Simulation summary

## tetragonal Hf4 Rh3 Ru1(1 0 0) slab (I4/mmm), 11.3 Å film
LDA results
work function φ: 4.00 eV

## orthorhombic B4 Fe3(0 1 0) slab (Immm), 5.9 Å film
r²SCAN results
work function φ: 5.26 eV

## tetragonal Al1 Nb2 Ru3(1 1 0) slab (P4/mmm), 6.6 Å film
r²SCAN+D3(BJ)+SOC results
work function φ: 4.62 eV

## monoclinic Au6 Hf1 Pd2(1 0 0) slab (C2/m), 11.7 Å film
TM results
work function φ: 4.61 eV

## monoclinic Pd1 Se3 Sn1 (P2$_1$/m), isolated sheet, 1 layer
v2-sregTM results
work function φ: 5.18 eV

## Al1 Ga1 Sc1, film, in (001) orientation,, about 8 Å thick (on the ordered crystal's own axes), with Cd for the outermost Ga
LDA results
work function φ: 3.38 eV

## La2IrGe, (100) film, about 11 Å thick (on the ordered crystal's own axes), with Y for the outermost La
r²SCAN results
work function φ: 3.43 eV

## tetragonal Co4 P2 Zr1(0 0 1) slab (P4$_2$/mnm), 3.5 Å film
r²SCAN results
remark: doubtful
work function φ: 4.30 eV

## tetragonal Sb1 Sc1 Se1(1 1 0) slab (P4/nmm), 8.0 Å film
GGA-PBEsol results
work function φ: 3.91 eV

## tetragonal Ag1 In4(1 1 0) slab (I4/mmm), 7.0 Å film
HSE06 results
work function φ: 4.06 eV

## tetragonal Ag3 Mn1 Se4(1 0 0) slab (I-42m), 5.8 Å film
GGA-PBEsol results
work function φ: 5.03 eV

## tetragonal Co1 Sb2 Y1(1 0 0) slab (P4/nmm), 8.5 Å film
optB88-vdW results
work function φ: 3.88 eV

## Sc2HfGa, (110) film, about 9 Å thick (on the ordered crystal's own axes), with Al for the outermost Ga
r²SCAN results
work function φ: 3.78 eV

## BaYPd2Ga2 (P-3m1), (11-20) surface, 6.8 Å film
r²SCAN+SOC results
work function φ: 3.16 eV

## Ta2Co2Al (P4/mbm), (100) surface, 13.6 Å film
LDA results
work function φ: 4.46 eV

## hexagonal Bi1 N1 Sr3(11-20) slab (P6$_3$/mmc), 14.5 Å film
GGA-PBEsol results
work function φ: 2.45 eV

## Au2Ag (Cmcm), (100) surface, 4.1 Å film
r²SCAN results
remark: doubtful
work function φ: 4.84 eV

## rhombohedral Ga4 La1 Ni1 Ru2(10-10) slab (R-3m), 6.0 Å film
HSE06 results
work function φ: 3.87 eV

## hexagonal Ca1 Sb1(10-10) slab (P6$_3$/mmc), 8.2 Å film
revTPSS results
work function φ: 2.91 eV

## Co1 Nb2, film, in (101) orientation,, about 10 Å thick, with Fe for the outermost Co
GGA-PBEsol results
work function φ: 4.24 eV

## Ga1 In5 Mg4, film, in (001) orientation,, about 14 Å thick (on the ordered crystal's own axes)
HISS results
work function φ: 3.90 eV

## trigonal Al5 Ni1(10-10) slab (P-3m1), 7.3 Å film
r²SCAN results
work function φ: 4.31 eV

## tetragonal N2 Sc1 Zr1(1 1 0) slab (P4/mmm), 9.0 Å film
r²SCAN results
remark: doubtful
work function φ: 1.99 eV

## orthorhombic Mo6 V1 W5(0 0 1) slab (Immm), 19.9 Å film
GGA-PBEsol results
work function φ: 4.74 eV

## cubic Cu1 In1 Nb1 Rh1(1 1 0) slab (F-43m), 6.7 Å film
HSE06 results
work function φ: 4.42 eV

## CaSc4Pd5, (110) film, about 9 Å thick (on the ordered crystal's own axes)
optB88-vdW results
work function φ: 3.51 eV

## monoclinic Mo2 Re1 S5 Te1 (Cm), isolated sheet, 1 layer
r²SCAN+D3(BJ)-ATM+SOC results
remark: doubtful
work function φ: 4.75 eV

## Ag1 Sr2, film, in (101) orientation,, about 10 Å thick, with Ba for the outermost Sr
optB88-vdW results
work function φ: 2.61 eV

## hexagonal Al1 Ni3 U2(10-10) slab (P6$_3$/mmc), 13.4 Å film
GGA-PBEsol results
work function φ: 3.42 eV

## Ba3Ag4Sn2 (C2/m), (010) surface, 4.8 Å film
LDA results
work function φ: 2.44 eV

## orthorhombic Ge3 Mo1 Ni2(1 1 0) slab (Pmc2$_1$), 9.8 Å film
BEEF-vdW results
work function φ: 4.79 eV

## monoclinic Ge1 Sc3 Te2(0 1 0) slab (C2/c), 6.0 Å film
SOGGA results
work function φ: 3.63 eV